Task: estimate the r²SCAN result for CuIrGd (space group No. 74).
Answer: E<sub>f</sub> -0.56 eV per atom

Task: estimate the r²SCAN result for Al<sub>4</sub>Ca (space group No. 139).
Answer: V/N 21.0 Å³ per atom

Q: What does r²SCAN give for the (101) surface plane of hardystonite (ZnCa<sub>2</sub>Si<sub>2</sub>O<sub>7</sub>)?
A: The semi-local DFT electron affinity (EA) is 1.84 eV and the semilocal ionisation potential IP = E<sub>vac</sub> − E<sub>V</sub> is 6.58 eV.

Q: What does HSE give for In<sub>3</sub>CuSb<sub>2</sub>Te<sub>2</sub> (space group No. 115)?
A: The magnetization M is 0.00 μ_B/atom.